{"compound": "Cr1 Fe3 Ti4", "space_group": "P4/mmm", "method": "WC", "density of electronic states g(E) within roughly 0.2 eV on either side of the Fermi level [states/eV per atom]": 0.657}
{"compound": "Ba1 Cd1 O1 Sb2 Sr2", "space_group": "I4mm", "method": "r²SCAN", "density of electronic states g(E) within roughly 0.2 eV on either side of the Fermi level [states/eV per atom]": 0.138}